| compound | space group | functional | average volume per atom [Å3/atom] |
|---|---|---|---|
| Ne | Fm-3m | r2SCAN+rVV10 | 16 |
| Sr3Fe2HfO9 | #164 | r2SCAN+U | 12 |